DFT-r2SCAN run on Al3B2N5 (R3m, #160), v_Al (q = 0) center (site 2 of 3), cell size N_atoms = 40 finished: average displacement of first-nearest-neighbor atoms away from the defect site = 0.101 Å, maximum atomic displacement in the host lattice = 0.151 Å
MS-B86bl run on Si2CSn (P2/m, #10) finished: mean density of states in a window of roughly ±0.4 eV centred on EF = 0.068 states/eV per atom